DFT results

Calculations on diffusive transport of zinc along the Σ5[001](210) symmetric tilt GB in molybdenum (bcc) with r2SCAN meta-GGA (remark: this method missed its lab check) yield a segregation energy relative to the most stable site in bulk Mo (negative = favourable) of -0.63 eV.